First-principles data

[HSE06] HfO2 [Pca21], Sc on Hf's site, charge +1, spin 1, about C1 symmetry, nucleus: Hf with 7 O at 2.02 to 2.25 Å, 2.25 Å from the atom with the most spin (remark: a lower, rearranged state exists; the electron may be partly the host's own; the isotropic part lacks core polarization): isotropic hyperfine coupling constant of ¹⁷⁷Hf = -7.49 MHz, ¹⁷⁷Hf anisotropic hyperfine parameter b (A∥ = a + 2b) = 0.36 MHz
[HSE06 on r2SCAN geometries] a-InGaZnO (In:Ga:Zn = 5:1:6), O atom (bonded to 4 Zn at 1.91 to 1.98 Å), defect-free, melt-quenched sample 5 (remark: such values missed their lab check; a learned potential made the glass): oxygen-17 quadrupolar coupling C_Q = 0.50 MHz
[RPBE] theta-TaN [P-6m2], W on Ta's site next to a vacancy of Ta, in the lowest form on its migration path (remark: not checked against measurements): m_loc (solute) = 0.0 Bohr magnetons, total magnetization change on defect formation = 0.5 Bohr magnetons
[TASK on r2SCAN geometries] heavily Cd-doped InAlP₂ (P-4m2) with 3.12% substitution on the In sublattice (3.4×10²⁰ cm⁻³), ordered alloy, neutral dopants in a periodic supercell, undoped r2SCAN lattice parameters, without SOC (remark: not checked against measurements): spectral weight of the band crossing E_F after unfolding = 68 %, Cd contribution to the band at the Fermi level = 5.2 %, wavefunction weight of the undoped band on the replaced atom at k_F = 0.5 %
[DD-r2SCAN] alpha-quartz silicon dioxide [#154], carbon–fluorine defect pair (C_O–F_O), net magnetization 0 μB (q = +3), 1 μB (q = +2) (remark: one charge is never the lowest (negative U); the pair isn't bound at some charges; an unsure charge correction; such barriers missed their lab check, and real ones can be far lower): classical barrier for hole capture at charge state +2 (configuration-coordinate diagram) = 0.14 eV, Marcus activation energy for hole capture by the defect in charge state +2 = 0.14 eV
[r2SCAN molecular dynamics] bare (100) face of W, one impact of a neutral 25 eV He atom, incidence along the surface normal, lateral distance 1.63 Å to an W atom at the top and 1.06 Å to an W atom 1.5 Å below the top, slab temperature 0 K (remark: the slab is thin for this impact; one trajectory, not a mean): final kinetic energy of the remaining atoms after 382 fs = 7.55 eV, potential energy change at the end of the simulation (382 fs) = 11.12 eV, final energy loss to the surrounding solid through damping after 382 fs = 6.56 eV
[HSE06 on r2SCAN geometries] Se-doped AlP (F-43m, 3.8×10²⁰ cm⁻³, 1.56% of P sites substituted), without spin-orbit coupling, periodic arrangement of neutral dopant atoms, undoped bulk r2SCAN cell dimensions (remark: not checked against measurements): height of the Fermi level above the conduction band bottom = 0.234 eV
[rev-vdW-DF2] the reaction BH3* → BH2* + H* on Rh(211) precovered with 1.7 acac per nm², 1.78 nm² cell, acac: acetylacetonate (remark: this method missed its lab check on clean surfaces' barriers): E_TS − E_IS, with the adsorbed reactant as initial state = 0.08 eV
[LAK on r2SCAN geometries] amorphous Ga₂O₃ (a-Ga₂O₃), Ga atom (neighbours O at 1.85, 1.87, 1.90 and 1.95 Å; nearest metal Ga at 2.85 Å; 2.15 Å from the defect) at an O vacancy (charge +2; the missing O was bonded to 3 Ga; nearest metals Ga at 2.1 Å, Ga at 2.1 Å, Ga at 2.2 Å, Ga at 3.1 Å and Ga at 3.1 Å) (remark: such values missed their lab check; a learned potential made the glass): ⁷¹Ga quadrupole coupling constant (C_Q) = 24.9 MHz, EFG asymmetry parameter η = 0.25
[PBEsol ΔSCF on r2SCAN+rVV10 geometries] Si(100)-(2×1) with two H atoms per dimer, one at each end, surface Si atom (bonded to 4 Si, and to Cu of the adsorbate; 1.2 Å below the adsorbate-free surface's top heavy atom) beside the adsorbed product of the step Si-H* + Cu(hfac)2 → Si-Cu(hfac)* + Hhfac, adsorbate coverage of 0.85 per nm² (remark: its lab check passed, but had no case like this; the product may have lower forms): Si 2p3/2 BE (vs. E_vac of the adsorbate-free surface, one-point calibration to experiment) = 104.23 eV, Si 2p3/2 relative binding energy (substrate line set to zero) = 0.24 eV
[ωB97M-V/SMD//B3LYP-D4] the aqueous cleavage of the Ge-Si bond of Ge(SiH3)(OH)F-SiH3 (a cluster model of SiGe) by OH⁻, 3 further explicit waters, etchant at 1 mol/L, associative path (remark: this method missed its lab check): Gibbs free energy of association of the separated reactants into the reactant complex at 25 °C = -0.5 kJ/mol, ΔG at 25 °C from the separated reactants to the first transition state (Ge–O bond formation with hydrogen transfer) = 14.6 kJ/mol, relative free energy ΔG of the adduct IM1 at 25 °C (separated reactants taken as zero) = -16.9 kJ/mol, Gibbs free energy change ΔG on going from the separated reactants to the second TS (Ge–Si scission) at 25 °C = 69.0 kJ/mol, Gibbs free energy of the second intermediate (bond cleaved, new group on the central atom) relative to the separated reactants at 25 °C = 64.0 kJ/mol, TS3 free energy referenced to the free reactants (H transfer, 25 °C) = 71.8 kJ/mol
[r2SCAN+rVV10] H-adatom-decorated Hf_Mo in isolated 1L 2H-MoSe₂ (remark: the same atoms are lower as another defect; not checked against measurements): formation energy when neutral (from hcp Hf, H2 gas and bcc Mo) = -0.16 eV
[TASK on r2SCAN geometries] germanium-doped Zn₂SnO₄ (P₄₁₂₂) (Ge on 3.12% of Zn sites, 7.7 × 10²⁰ Ge atoms per cm³), neutral dopant in a periodic supercell, site coordinated by 6 O, undoped r2SCAN lattice parameters, site symmetry 2, without SOC (remark: the same calculation in HSE06 missed its lab check; another form is close in energy, and other methods may prefer it): Burstein–Moss shift ΔE_BM (undoped host, rigid bands, same electron concentration) = 1.284 eV, rigid-band electron optical effective mass of the undoped host at equal carrier density = 0.487 m₀, unscreened plasma frequency ħω_p (rigid-band model of the undoped host, same electron density) = 2.09 eV
[HISS] V_O+NH near the interface of amorphous SiO₂ on amorphous InGaZnO₄, 1.6 Å into the a-SiO₂ from interface 1 (remark: one site in one model; a nearby site is lower; a lower state of another sort isn't counted; the passivant doesn't stay bonded at the defect; not checked against measurements): binding energy with respect to a gas-phase NH radical, positive when bound, with charge q = +1 before and after = 5.45 eV
[PBEsol] diffusion of the pair of substitutional Sn and a vacancy on Ni sites in bulk MnP-type NiSi (remark: not checked against measurements; the defect's lowest form includes an antisite, and might come apart): migration energy (E_m) = 2.46 eV
[r²SCAN] Sr-doped polar orthorhombic Hf₀.₅Zr₀.₅O₂ (Pca2₁) with Sr on 6.25% of cation sites and charge-compensating vacancies on 3.12% of O sites, polar-phase (111) in-plane lattice, ε_∥ = +2%, this phase in its lowest-energy epitaxial orientation, single quasirandom Hf₁₅Zr₁₅Sr₂O₆₂ supercell (remark: not checked against measurements; the best-oriented polar phase is strongly distorted): relative energy (polar Pca2_1 film = 0) = 0.3 meV per formula unit
[r2SCAN+rVV10 with HSE06 band edges] hexagonal cadmium(II) sulfide, gold at an interstitial site (remark: a lower state may be missing): q_max (stable charge states) = 1 e, minimum stable charge state = 0.00 e
[r²SCAN] amorphous Ga-Zn oxide (Ga:Zn = 5:1), O atom (bonded to 3 Ga; 2.65 Å from the defect) at an O vacancy (charge 0; the missing O was bonded to 3 Ga; nearest metals Ga at 1.3 Å, Ga at 1.4 Å, Ga at 3.0 Å, Ga at 3.2 Å and Ga at 3.5 Å) (remark: not checked against measurements; a learned potential made the glass; includes a lasting rearrangement of the glass; with the core hole its sign may differ): initial-state O 1s core-level shift (CLS) from the mean O binding energy in the defect-free film = 0.00 eV, initial-state O 1s core-level shift (CLS) from the same atom's binding energy in the pristine structure = 0.21 eV
[HSE06 ΔSCF on r2SCAN+rVV10 geometries] GaN(0001) with 75% OH and 25% H₂O on the top-layer Ga sites, C atom (in C5HF6O2, which has no bond to the surface; bonded to H and 2 C) of reacted hexafluoroacetylacetone (enol) (split into C5HF6O2 (with no bond to the surface) and H (on O)), adsorbate coverage of 0.95 per nm² (remark: not checked against measurements; the slab has an unscreened polarization field; the surface is metastable, as it has a lower form; other products may be lower): C 1s binding energy minus that of C attached to H and 2 C in gas-phase hexafluoroacetylacetone = -2.37 eV
[HISS] interstitial O near the interface of amorphous HfO2 on amorphous InGaZn4O7, 0.5 Å into the amorphous InGaZn4O7 from interface 1, bonded to 1 Ga + 1 In + 2 Zn at charge 0, bonded to 1 Ga + 1 In + 2 Zn at charge -2 (remark: one site in one model; a metastable level in HSE06; the glass itself may hold the carrier; includes a wider rearrangement of the stack; the defect moves or rebonds away from this site; the same calculation in HSE06 missed its lab check): 0/-1 CTL referenced to the VBM of amorphous InGaZn₄O₇ = 2.89 eV
[PBEsol on r2SCAN geometries] OsAl [Pm-3m], Pd on Al's site, rich limits set by the pure elements or spontaneous vacancies, ignoring other compounds (remark: not checked against measurements): defect formation energy of dissolved Pd, Os-rich chemical potentials, bulk Pd reference = 1.25 eV, defect formation energy of dissolved Pd, Al-rich chemical potentials, bulk Pd reference = 1.96 eV
[ωB97M-V//ωB97X-D3(BJ)] gas-phase dissociation Co(CO)2(NO)(NMe3)⁻ (in loosely held pieces) → Co(CO)2(NMe3)⁻ + NO (remark: not checked against measurements; the double hybrid and the other functionals disagree; spin-contaminated): ΔE of dissociation at 0 K = 2.16 eV
[rev-vdW-DF2//r2SCAN+rVV10] clean InN (11-20), reaction Sc (adatom) + In (top layer) → Sc (top layer) + In (adatom) (an adatom's exchange into the top layer), slab model with a 1.40 nm² lateral cell (remark: not checked against measurements): highest minimum-to-saddle barrier = 0.03 eV
[LAK on r2SCAN geometries] amorphous InGaO_x (In/Ga = 1/2), In atom (bonded to 5 O; to 6 O without the defect; 2.58 Å from the defect) at an O vacancy (charge 0; the missing O was bonded to 2 In and 2 Ga; nearest metals In at 1.8 Å, Ga at 2.1 Å, Ga at 2.1 Å, In at 2.6 Å and Ga at 3.3 Å) (remark: such values missed their lab check, which had only other elements; a learned potential made the glass): indium-115 quadrupolar coupling C_Q = 324 MHz
[r2SCAN with HSE06 band edges] tetragonal ordered In₀.₅Al₀.₅P [#115], hafnium substituting for indium, optimal growth conditions for doping, Hf at -2.71 eV and In at -0.6 eV on a chemical-potential scale where the pure elements are 0 (remark: not checked against measurements): formation energy at the VBM for charge state +1 = 0.79 eV, defect formation energy with E_F halfway between the VBM and CBM = 1.93 eV
[r2SCAN-D4/SMD//B3LYP-D4] cleavage of the Si–O bond by aqueous HF₂⁻ in the SiH(GeH₃)₂-OH cluster model of SiGe, with 3 extra explicit water molecules and 1 M etchant, via an associative route (remark: this method missed its lab check): Δ‡G at 25 °C (greatest increase from the reactants or any preceding local minimum) = 46.5 kJ/mol, log10 k (Eyring, per bond, k in s⁻¹, 25 °C, 1 M etchant) = 4.7
[r2SCAN ΔSCF on r2SCAN+rVV10 geometries] clean h-La₂O₃(0001) surface, N atom (bonded to 2 C and Hf) of intact adsorbed Hf(NMe2)4, adsorbate coverage of 0.83 per nm² (remark: not checked against measurements): initial-state contribution to ΔCEBE(N 1s) w.r.t. N bonded to 2 C and Hf in an isolated Hf(NMe2)4 molecule = -0.31 eV
[RPBE//r2SCAN+rVV10] clean Ge(111)-2×2 with adatoms, neutral Bi atom on Ge's site, 1.66 nm² cell (remark: r2SCAN+rVV10 missed its lab check): ΔE_seg(6→adatom), negative = favourable = -1.53 eV, ΔE_seg from atomic layer 6 to an adatom-capped site of atomic layer 1 (top layer = 1), negative if favourable = -1.08 eV, E_seg (layer 6 → layer 1, threefold site), negative if favorable = -1.30 eV, total-energy difference E_2nd layer − E_6th layer = -0.70 eV, subsurface segregation energy from layer 6 to layer 3, negative if favored = -0.41 eV
[r²SCAN] molybdenum [#229], ordered alloy with magnesium at a site fraction x = 1/16 on the molybdenum sublattice, uncharged Mo₁₅Mg ordered cell, symmetry Pm-3m, pulled along [100] under uniaxial stress: d(Mo–Mo) (most elongated Mo–Mo bond, tensile strain ε = 12.5%) = 3.659 Å, d(Mo–Mo) (most elongated Mo–Mo bond, tensile strain ε = 13.6%) = 3.709 Å, d(Mo–Mo) (most elongated Mo–Mo bond, tensile strain ε = 15%) = 3.773 Å, d(Mo–Mo) (most elongated Mo–Mo bond, tensile strain ε = 17.5%) = 3.888 Å
[PBE0-D3(BJ)/SMD//B3LYP-D4] the aqueous cleavage of the Si-C bond of SiF3-C2H5 (a cluster model of a low-k film, as made or after a plasma) by water, 3 further explicit waters, in pure water, associative path (remark: this method missed its lab check): Δ‡G at 25 °C (greatest increase from the reactants or any preceding local minimum) = 144.0 kJ/mol, log10 of the reaction rate per bond in 1/s from the Eyring equation for pure water at 25 °C = -12.4
[rev-vdW-DF2] reaction Rh(PF3)* → Rh* + PF3* on Al/Rh-terminated RhAl(110) precovered with 7.9 P per nm², slab area 1.01 × 10⁻¹⁴ cm² per cell (remark: this method missed its lab check on clean surfaces' barriers; the surface itself rearranges; the layer rearranges into a lower form than its reference; the layer has a lower arrangement that the search missed; counts from the reactant's rearranged layer; the top may be too high, as its layer is in a higher form than the reactant's; the search may have missed a lower arrangement of the layer; the barrier may be too low, as DFT didn't follow the whole path): E_TS − E_IS, with the adsorbed reactant as initial state = 0.97 eV
[rev-vdW-DF2] adsorbed Sb6 cluster on fully H-capped 4H-SiC(0001) (one Si–H bond per top-layer Si), most stable configuration found, no reaction with the surface (remark: the same calculation in r2SCAN+rVV10 missed its lab check): cohesive energy per atom of the adsorbed cluster, including its bonding to the surface, vs. free atoms (positive = bound) = 2.48 eV, energy cost of dividing into two surface-bound clusters with 4 and 2 atoms = 1.23 eV, energy cost of dividing into two surface-bound clusters with 3 and 3 atoms = 2.75 eV